Calculated properties

Q: What does DFT (PBEsol) give for Ir2PtNiSi4 in Pm (-2% biaxial strain in the (001) plane)?
A: The lattice constant a is 5.211 Å, the lattice constant b is 3.422 Å, the lattice constant c is 6.096 Å, the density is 11.47 g/cm³, the mean distance to the nearest neighbour is 2.368 Å and the shortest distance from Si to its first shell of neighbours is 2.335 Å.

Q: What does DFT (PBEsol) give for trigonal In4PAsSb2 in P3m1?
A: The lattice constant a is 4.415 Å, the lattice constant c is 14.51 Å, the density is 5.481 g/cm³ and the mean distance to the nearest neighbour is 2.672 Å.